Calculated properties

* TlCu3S2 in P-3m1: r2SCAN+rVV10 magnetic moment 0.0 μB/atom
* CsRh2P2 in I4/mmm, tetragonal: r2SCAN magnetic moment 0.0 μB/atom
* dolomite-type MgSn(BO3)2: r2SCAN magnetic moment 0.0 μB/atom
* Na2ZrCl6 in R-3, rhombohedral: r2SCAN+rVV10 magnetic moment 0.0 μB/atom
* Hg2GaTaO6 in R-3: r2SCAN+rVV10 magnetic moment 0.0 μB/atom
* chalcopyrite BeCN2 in I-42d, tetragonal: r2SCAN magnetic moment 0.0 μB/atom
* RaRh4Ge3 in P4/mmm, tetragonal: r2SCAN magnetic moment 0.0 μB/atom
* Os2GaB in Amm2, orthorhombic: r2SCAN magnetic moment 0.0 μB/atom
* 2H-TaS2 in P63/mmc, hexagonal: r2SCAN+rVV10 magnetic moment 0.0 μB/atom
* Ni3Al2Ge in Cmcm: r2SCAN magnetic moment 0.0 μB/atom
* Na3DyCl6 in P-31c: r2SCAN+rVV10 (remark: 4f moments left out) magnetic moment 0.0 μB/atom
* Al2TeSe2 in Cc, monoclinic: HSE06+D3 magnetic moment 0.0 μB/atom
* LaHBr2 in P63/mmc, hexagonal: r2SCAN+D3 magnetic moment 0.0 μB/atom
* La3Te2Br2 in R-3m, rhombohedral: vdW-DF3-opt2 magnetic moment 0.0 μB/atom
* LaLuAl2O6 in R3, rhombohedral: r2SCAN magnetic moment 0.0 μB/atom
* TlNO2 in Amm2, orthorhombic: r2SCAN+rVV10 magnetic moment 0.0 μB/atom